{"compound": "rhombohedral Sr₃Bi₂Se₄Te₂", "space_group": "No. 166", "system": "with the lattice vectors of Sr₃Bi₂S₄Te₂", "method": "r²SCAN+D3(BJ)", "second-order elastic constant C33 [GPa]": 79.33, "second-order elastic constant C44 [GPa]": 44.06, "ν_VRH": 0.274}
{"compound": "rhombohedral MgSn₂Bi₂", "space_group": "No. 166", "method": "AM05", "second-order elastic constant C33 [GPa]": 50.84, "second-order elastic constant C44 [GPa]": 28.82, "ν_VRH": 0.312, "longitudinal sound velocity v_l (polycrystalline) [km/s]": 2.997, "polycrystalline transverse sound velocity [km/s]": 1.568, "Debye temperature from elastic constants [K]": 168.3}
{"compound": "tetragonal Cs₂CdTiO₄", "space_group": "No. 82", "method": "HSE06 hybrid DFT", "second-order elastic constant C33 [GPa]": 43.36, "second-order elastic constant C44 [GPa]": 13.82, "ν_VRH": 0.374, "longitudinal sound velocity v_l (polycrystalline) [km/s]": 3.577, "polycrystalline transverse sound velocity [km/s]": 1.604, "Debye temperature from elastic constants [K]": 196.6}
{"compound": "tetragonal VRe₇", "space_group": "No. 123", "method": "HSE06 hybrid DFT", "second-order elastic constant C33 [GPa]": 537.1, "second-order elastic constant C44 [GPa]": 210.4, "ν_VRH": 0.300, "longitudinal sound velocity v_l (polycrystalline) [km/s]": 5.617, "polycrystalline transverse sound velocity [km/s]": 3.004, "Debye temperature from elastic constants [K]": 410.3}
{"compound": "trigonal HfTa₂SiC₄", "space_group": "No. 156", "method": "HSE06 hybrid DFT", "second-order elastic constant C33 [GPa]": 272.0, "second-order elastic constant C44 [GPa]": 57.14, "ν_VRH": 0.344, "longitudinal sound velocity v_l (polycrystalline) [km/s]": 5.490, "polycrystalline transverse sound velocity [km/s]": 2.678, "Debye temperature from elastic constants [K]": 376.4}
{"compound": "tetragonal Pt₂Cu₃", "space_group": "No. 139", "method": "HSE06 hybrid DFT", "second-order elastic constant C33 [GPa]": 168.6, "second-order elastic constant C44 [GPa]": 99.82, "ν_VRH": 0.373, "longitudinal sound velocity v_l (polycrystalline) [km/s]": 4.060, "polycrystalline transverse sound velocity [km/s]": 1.825, "Debye temperature from elastic constants [K]": 259.0}
{"compound": "Co2NbGe2", "space_group": "I4/mmm", "method": "DFT (PBEsol)", "second-order elastic constant C33 [GPa]": 323.6, "second-order elastic constant C44 [GPa]": 67.43, "ν_VRH": 0.323, "longitudinal sound velocity v_l (polycrystalline) [km/s]": 5.891, "polycrystalline transverse sound velocity [km/s]": 3.012, "Debye temperature from elastic constants [K]": 421.5}
{"compound": "hexagonal Mo₄HfSiN₂", "space_group": "No. 187", "method": "r2SCAN meta-GGA", "second-order elastic constant C33 [GPa]": 359.1, "second-order elastic constant C44 [GPa]": 21.76, "ν_VRH": 0.441, "longitudinal sound velocity v_l (polycrystalline) [km/s]": 5.035, "polycrystalline transverse sound velocity [km/s]": 1.636, "Debye temperature from elastic constants [K]": 231.8}
{"compound": "tetragonal NbRu₅Al₄", "space_group": "No. 123", "method": "HSE06 hybrid DFT", "second-order elastic constant C33 [GPa]": 411.1, "second-order elastic constant C44 [GPa]": 113.2, "ν_VRH": 0.269, "longitudinal sound velocity v_l (polycrystalline) [km/s]": 6.832, "polycrystalline transverse sound velocity [km/s]": 3.841, "Debye temperature from elastic constants [K]": 531.8}
{"compound": "tetragonal Mg₂Sc₂Li", "space_group": "No. 139", "method": "DFT (PBEsol)", "second-order elastic constant C33 [GPa]": 55.56, "second-order elastic constant C44 [GPa]": 45.75, "ν_VRH": 0.257, "longitudinal sound velocity v_l (polycrystalline) [km/s]": 5.891, "polycrystalline transverse sound velocity [km/s]": 3.369, "Debye temperature from elastic constants [K]": 399.5}
{"compound": "tetragonal Zn₄MnSe₄Te", "space_group": "No. 82", "method": "r2SCAN meta-GGA", "second-order elastic constant C33 [GPa]": 80.14, "second-order elastic constant C44 [GPa]": 34.35, "max. atomic spin moment m_s [μB]": 4.444, "ν_VRH": 0.314, "longitudinal sound velocity v_l (polycrystalline) [km/s]": 4.229, "polycrystalline transverse sound velocity [km/s]": 2.201}
{"compound": "Hf2PtSe6", "space_group": "R-3", "method": "rev-vdW-DF2", "second-order elastic constant C33 [GPa]": 33.18, "second-order elastic constant C44 [GPa]": 10.01, "ν_VRH": 0.275}
{"compound": "tetragonal Cs₂N₃I", "space_group": "No. 127", "method": "DFT (PBEsol)", "second-order elastic constant C33 [GPa]": 23.90, "second-order elastic constant C44 [GPa]": 8.35, "ν_VRH": 0.263, "longitudinal sound velocity v_l (polycrystalline) [km/s]": 2.520, "polycrystalline transverse sound velocity [km/s]": 1.429, "Debye temperature from elastic constants [K]": 153.7}
{"compound": "trigonal Ta₂CSeTe", "space_group": "No. 156", "method": "BEEF-vdW", "second-order elastic constant C33 [GPa]": 34.23, "second-order elastic constant C44 [GPa]": 12.94, "ν_VRH": 0.185}
{"compound": "wurtzite SiGe", "space_group": "No. 186", "method": "r2SCAN meta-GGA", "second-order elastic constant C33 [GPa]": 208.0, "second-order elastic constant C44 [GPa]": 50.71, "ν_VRH": 0.196, "empirical Vickers hardness estimate [GPa]": 9.645, "longitudinal sound velocity v_l (polycrystalline) [km/s]": 6.561, "polycrystalline transverse sound velocity [km/s]": 4.033}
{"compound": "PtAgIr6", "space_group": "P4/mmm", "method": "DFT (PBEsol)", "second-order elastic constant C33 [GPa]": 470.3, "second-order elastic constant C44 [GPa]": 164.2, "ν_VRH": 0.310, "longitudinal sound velocity v_l (polycrystalline) [km/s]": 4.967, "polycrystalline transverse sound velocity [km/s]": 2.605, "Debye temperature from elastic constants [K]": 356.1}